Calculated properties

chalcopyrite BeGeN₂ was studied in r²SCAN, where its electron band mass equals 0.38 m_0.

vlasovite (Na₂ZrSi₄O₁₁) [#15] was studied in r²SCAN, where its electron band mass equals 0.66 m_0.

SeF [#1] was studied in r²SCAN+rVV10, where its electron band mass equals 2.20 m_0.

Within r²SCAN, Ba₃CuSb₂O₉ [#12] is found to have an electron band mass of 0.36 m_0.

C₂₆H₂₀N₆O₁₂ [#2] was studied in r²SCAN+rVV10, where its electron band mass equals 15.00 m_0.

Within r²SCAN+rVV10, Rb₃AgS₂ [#72] is found to have an electron band mass of 0.46 m_0.

La₂TiVS₆ [#14] was studied in r²SCAN, where its electron band mass equals 1.90 m_0.

Within r²SCAN, Sr2ZnIrO6 [P-1] is found to have an electron band mass of 2.00 m_0.

Within r²SCAN+rVV10, (PCl₄)(Cl₃) [#113] is found to have an electron band mass of 2.60 m_0.

TaP4S5Cl5 [P-1] was studied in r²SCAN+rVV10, where its electron band mass equals 6.30 m_0.

Ce₂MnO₂Te₂ [#12] was studied in r²SCAN, where its electron band mass equals 1.30 m_0.

Within r²SCAN, Na4Pm3ErS8 [R-3m] is found to have an electron band mass of 0.65 m_0.

Within r²SCAN+U+rVV10, PbInTiI6 [P1] is found to have an electron band mass of 6.80 m_0.

Within r²SCAN, ordered Na₁.₅Li₀.₅HfSe₃ [#12] is found to have an electron band mass of 0.69 m_0.

Na₂CrBr₄ [#12] was studied in r²SCAN+U+rVV10, where its electron band mass equals 3.40 m_0.

Cu2PdF8 [C2/m] was studied in r²SCAN+rVV10, where its electron band mass equals 5.40 m_0.

K₂NaErBr₆ [#14] was studied in r²SCAN+rVV10, where its electron band mass equals 7.20 m_0.

Within r²SCAN, Ag₂Hg₂Te₃O₁₂ [#14] is found to have an electron band mass of 0.37 m_0.

C₁₀H₁₆N₂O₃S₄ [#15] was studied in r²SCAN+rVV10, where its electron band mass equals 9.30 m_0.

Ba₃SrOs₂O₉ [#164] was studied in r²SCAN, where its electron band mass equals 1.70 m_0.

Ac2MgMnO6 [Fm-3m] was studied in r²SCAN+U, where its electron band mass equals 1.20 m_0.

Cu₂Co₃Mn₃O₁₆ [#8] was studied in r²SCAN+U, where its electron band mass equals 15.00 m_0.

Within r²SCAN+rVV10, CrPoBr [#156] is found to have an electron band mass of 1.00 m_0.

Within r²SCAN+rVV10, Tl₂SbF₅ [#63] is found to have an electron band mass of 0.54 m_0.